{"compound": "Ti in fcc Ir (at the Σ3 (112)[1-10] STGB)", "system": "substitutional at Ir site, 2.76 solute atoms/nm²", "method": "r²SCAN", "remark": "the solute's site lies off the boundary plane", "shortest Ti–Ir interatomic distance [Å]": 2.67, "Bader-analysis charge state of the titanium solute (negative = electrons gained) [e]": 1.62, "expansion normal to the boundary relative to the clean boundary [Å]": 0.00}